Computed values

PBEsol on r²SCAN geometries predicts that the CTB on (111) in cubic InAs (indium arsenide) (F-43m) (rotational twin, n-type, carrier concentration 10×10^20 cm^-3) (remark: not checked against measurements) has a planar fault energy of 23.9 mJ/m².
r2SCAN gives the intrinsic stacking fault on (111) in Ir (Fm-3m) (under 3% tensile strain along the plane's normal, counting the work against that constant stress) (remark: not checked against measurements) a planar fault energy of 396 mJ/m².
PBEsol on r²SCAN geometries gives the extrinsic SF on (0001) in hexagonal CdSe (cadmium selenide) (P63mc) (remark: not checked against measurements) a planar fault energy of -4.7 mJ/m².
LDA on r²SCAN geometries predicts that the antiphase domain boundary on (110) in cubic AlAs (aluminum arsenide) (F-43m) (after in-plane rigid-body translation from the ideal structure, hole concentration 10×10²⁰ cm⁻³) (remark: not checked against measurements) has a planar fault energy of 749 mJ/m².
PBEsol on r²SCAN geometries predicts that the I_2 stacking fault on (0001) in hexagonal Ru (ruthenium) (P63/mmc) (in-plane biaxial strain of −2% (negative = compressive)) (remark: not checked against measurements) has a planar fault energy of 583 mJ/m².
LDA on r²SCAN geometries gives the antiphase domain boundary on (110) in cubic AlN (aluminum nitride) (F-43m) (after in-plane rigid-body translation from the ideal configuration) (remark: not checked against measurements) a planar fault energy of 5990 mJ/m².
r2SCAN gives the antiphase domain boundary on (110) in cubic GaAs (gallium arsenide) (F-43m) (slid off the ideal structure parallel to the fault plane, biaxially compressed by 2% in that plane) (remark: not checked against measurements) a planar fault energy of 520 mJ/m².
LDA on r²SCAN geometries predicts that the CTB on (111) in cubic InP (indium phosphide) (F-43m) (rotational twin, n-type, carrier concentration 10×10^20 cm^-3) (remark: not checked against measurements) has a planar fault energy of 9.2 mJ/m².
HSE06 on r²SCAN geometries predicts that the intrinsic SF on (111) in random-alloy ZB ZnSe0.25S0.75 (no segregation) (remark: the same calculation in r2SCAN missed its lab check) has a fault energy per unit area of 7.3 mJ/m².
HSE06 on r²SCAN geometries predicts that the intrinsic stacking fault (ISF) on (111) in cubic Si (silicon) (Fd-3m) (free-electron density of 10×10²⁰ /cm³) (remark: not checked against measurements) has a planar fault energy of 62.1 mJ/m².
PBEsol on r²SCAN geometries gives the inclusion of four cubically stacked layers on (0001) in CdS (P63mc) (both faces together) (remark: not checked against measurements) a planar fault energy of 14.9 mJ/m².
HSE06 on r²SCAN geometries gives the intrinsic stacking fault (ISF) on (111) in cubic ZnS (zinc sulphide) (F-43m) (free-hole density of 10×10²⁰ /cm³) (remark: not checked against measurements; the cell has little or no gap) a planar fault energy of 5.7 mJ/m².
HSE06 on r²SCAN geometries gives the intrinsic stacking fault on (111) in GaP (F-43m) (under 3% compressive strain along the plane's normal, counting the work against that constant stress) (remark: not checked against measurements) a planar fault energy of 58.4 mJ/m².
r2SCAN gives the CTB on (111) in cubic SiC (silicon carbide) (F-43m) (rotation-type twin, free-carrier density 2×10²⁰ h⁺/cm³) (remark: not checked against measurements) a planar fault energy of -3.1 mJ/m².
HSE06 on r²SCAN geometries predicts that the cation-plane coherent twin interface on (111) in cubic MgO (magnesium oxide) (Fm-3m) (remark: not checked against measurements) has a planar fault energy of 1107 mJ/m².
PBEsol on r²SCAN geometries predicts that the intrinsic stacking fault on (111) in a random fcc Cu0.917Si0.083 alloy (without segregation) (remark: the same calculation in r2SCAN missed its lab check) has a fault energy per unit area of -14.4 mJ/m².
r2SCAN gives the intrinsic stacking fault (ISF) on (111) in cubic CdTe (cadmium telluride) (F-43m) (free-hole density of 10×10²⁰ /cm³) (remark: not checked against measurements) a planar fault energy of 10.2 mJ/m².
r2SCAN gives the intrinsic stacking fault (ISF) on (111) in cubic GaSb (gallium antimonide) (F-43m) (free-electron density of 2×10²⁰ /cm³) (remark: not checked against measurements) a planar fault energy of 49.4 mJ/m².
r2SCAN predicts that the CTB on (111) in cubic Pt (platinum) (Fm-3m) (normal strain of +3% across the plane (positive = tensile), σ_⊥ held at the resulting value and its work included) (remark: not checked against measurements) has a planar fault energy of 120 mJ/m².
PBEsol on r²SCAN geometries predicts that the CTB on (111) in cubic ZnSe (zinc selenide) (F-43m) (rotational twin, under 2% in-plane biaxial compression) (remark: not checked against measurements) has a planar fault energy of 6.2 mJ/m².
LDA on r²SCAN geometries gives the CTB on (111) in cubic BAs (boron arsenide) (F-43m) (rotational twin, in-plane biaxial tension, ε = +2%) (remark: not checked against measurements) a planar fault energy of 23.4 mJ/m².
RPBE on r²SCAN geometries gives the intrinsic stacking fault on (111) in a random fcc Ag0.917Cu0.083 alloy (without segregation) (remark: the same calculation in r2SCAN missed its lab check) a fault energy per unit area of 12.3 mJ/m².
HSE06 on r²SCAN geometries gives the IDB* configuration of the (11-20) inversion domain boundary in hexagonal InN (indium nitride) (P63mc) (remark: not checked against measurements) a planar fault energy of 227 mJ/m².
PBEsol on r²SCAN geometries predicts that the coherent twin boundary through the cations on (111) in TaC (Fm-3m) (remark: not checked against measurements) has a planar fault energy of 202 mJ/m².